First-principles data

MACE-MPA-0+D3(BJ) (machine-learned potential) predicts that AlAu₃O₆ in P-1 (remark: without LO-TO splitting) has a highest zone-center phonon frequency of 700 cm-1.
PBEsol gives Ba₄LiPt in C2/m (remark: without LO-TO splitting) a highest zone-center phonon frequency of 263 cm-1.
PBEsol gives Zr5Zn2Al in I4/mmm (remark: without LO-TO splitting) a highest zone-center phonon frequency of 257 cm-1.
MACE-MPA-0 (machine-learned potential) gives PdAuAl2 in P-3m1 (remark: without LO-TO splitting) a highest zone-center phonon frequency of 234 cm-1.
HSE06 predicts that Ca₂HgPt₂ in Immm (remark: without LO-TO splitting) has a highest zone-center phonon frequency of 218 cm-1.
CHGNet 0.3.0 (machine-learned potential) predicts that KMn3O6 in C2/m (remark: without LO-TO splitting) has a highest zone-center phonon frequency of 531 cm-1.
MACE-MPA-0 (machine-learned potential) predicts that KO₆SnTa₂ in Fm-3m (remark: without LO-TO splitting) has a highest zone-center phonon frequency of 742 cm-1.
r2SCAN gives SbScY in I4/mmm (remark: without LO-TO splitting) a highest zone-center phonon frequency of 240 cm-1.